Calculated properties

hexagonal lithium borohydride in P6_3mc, no. 186 by HSE06 → calculated direct gap Eg^dir 8.49 eV